Computed values

the reaction MoBr4(g) + CH3OH(g) → Mo(s) + CO(g) + 4 HBr(g) / CCSD(T) with measured sublimation enthalpies / Δ$_r$H(298 K) 0.78 eV
reaction Ru(chd)(CO)3(g) + 3 N2O(g) → Ru(s) + C6H6(g) + 3 CO2(g) + H2(g) + 3 N2(g), chd: 1,3-cyclohexadiene / ωB97M-V with measured sublimation enthalpies (remark: this method missed its lab check) / Δ$_r$H(298 K) -10.42 eV